tetragonal Hf₂CN (space group P4/mmm) by GGA-PBE → K0 251 GPa
Si4Ge3C (space group P-43m) by SevenNet-l3i5 (machine-learned potential) → K0 83 GPa
monoclinic SnSiO₄ (space group C2) by SevenNet-l3i5 (machine-learned potential) → K0 24 GPa
Sn3S5Se (space group Cm) by PET-MAD-S 1.6+D3(BJ) (machine-learned potential) → K0 39 GPa
Mg6Te5Se (space group P31m) by MACE-MPA-0 (machine-learned potential) → K0 36 GPa
trigonal MgCd₂ZnO₄ (space group P3m1) by MACE-MPA-0 (machine-learned potential) → K0 97 GPa
monoclinic Ga₆P₅N (space group Cm) by MACE-MPA-0 (machine-learned potential) → K0 56 GPa
hexagonal Ni₂AsBi (space group P6̄m2) by GGA-PBEsol → K0 124 GPa
Y2Sc2Si3 (space group P-6m2) by GGA-PBEsol → K0 66 GPa
hexagonal Tl₂VCS (space group P6̄m2) by PET-OMat-S (machine-learned potential) → K0 62 GPa
orthorhombic ScVGe₂ (space group Pmn2₁) by PET-OMat-S (machine-learned potential) → K0 115 GPa
monoclinic AlInGa₈Sb₁₀ (space group Pm) by PET-OMat-S (machine-learned potential) → K0 43 GPa
trigonal GaAl₃N₃P (space group P3m1) by PET-OMAD-S (machine-learned potential) → K0 147 GPa
chalcopyrite CdSnP₂ (space group I4̄2d) by r²SCAN+D3(BJ) → K0 68 GPa
orthorhombic GeSi₃C₃Sn (space group Pmm2) by MACE-MPA-0 (machine-learned potential) → K0 136 GPa
orthorhombic RuNiGe₂ (space group Pmn2₁) by GGA-PBEsol → K0 185 GPa